First-principles data

AcMg2Pd2 (space group I4/mmm), (112) slab
functional: RPBE
RPBE energy barrier for dissociative chemisorption of H2(g): 0.56 eV
RPBE transition-state energy for H2 dissociation: 0.56 eV
dissociative chemisorption energy of H2 with fragments on neighbouring sites at the RPBE level: -0.12 eV

Ti2CuGa5 (space group P4/mmm), (112) slab
functional: RPBE
RPBE energy barrier for dissociative chemisorption of H2(g): 0.22 eV
activation barrier Ea for H2(ads) dissociation calculated with the RPBE functional: 0.49 eV
RPBE transition-state energy for H2 dissociation: 0.22 eV
RPBE E_ads(H2, molecular): -0.27 eV
dissociative chemisorption energy of H2 with fragments on neighbouring sites at the RPBE level: -0.47 eV

Hf2Ge3Sb (space group Cmcm), (010) slab
functional: RPBE
remark: on (010), nearest to Hf and Sb
RPBE energy barrier for dissociative chemisorption of H2(g): 1.22 eV
RPBE transition-state energy for H2 dissociation: 1.22 eV
dissociative chemisorption energy of H2 with fragments on neighbouring sites at the RPBE level: 0.96 eV

ThRh2Ge2 (space group I4/mmm), (103) slab
functional: RPBE
remark: on (103), nearest to Rh
RPBE energy barrier for dissociative chemisorption of H2(g): 0.40 eV
RPBE transition-state energy for H2 dissociation: 0.40 eV
dissociative chemisorption energy of H2 with fragments on neighbouring sites at the RPBE level: 0.37 eV

ZrGeSb (space group P4/nmm), (001) slab
functional: RPBE
RPBE energy barrier for dissociative chemisorption of H2(g): 1.25 eV
RPBE transition-state energy for H2 dissociation: 1.25 eV
dissociative chemisorption energy of H2 with fragments on neighbouring sites at the RPBE level: 0.26 eV